Calculated properties

When gaseous SiHClBr2⁻ (doublet, anion of: dibromochlorosilane) is calculated with ωB97X-D3(BJ), the angle between the Si–Cl and Si–H bonds is 103 °.